{"compound": "amorphous InGaZnO4 of low density (5.24 g/cm³)", "system": "O atom (bonded to 1 In, 1 Ga and 1 Zn; 3.71 Å from the defect) at an O vacancy holding one H (charge +1; as H on metal; the missing O was bonded to 1 In, 1 Ga and 1 Zn; nearest metals In at 2.1 Å, Zn at 2.4 Å, Ga at 3.3 Å, In at 3.5 Å and Zn at 3.7 Å)", "method": "DFT (r2SCAN)", "remark": "such values missed their lab check; a learned potential made the glass; includes a lasting rearrangement of the glass", "quadrupole coupling C_Q of ¹⁷O [MHz]": 5.70, "field-gradient asymmetry η": 0.22}